Simulation summary

BN (space group #216), vacant N lattice site, in the q = +3 charge state by HSE06 (partly with r2SCAN force constants) + T-matrix (remark: not checked against measurements; the defect's scattering is probably a little low; a charged defect's resonance can depend on the cell's size; a lower structure may have been missed; this charge state may not be the stable one) => lowest resonant phonon-scattering frequency, sharp or broad, from the scattering phase shifts 13 THz
gaseous iPrCp, name: isopropylcyclopentadienyl radical by binary-encounter-Bethe (BEB) theory on G0W0 levels//ωB97X-D3(BJ) (remark: this method missed its lab check) => peak electron-impact total ionization cross section (TICS) 20.8 Å²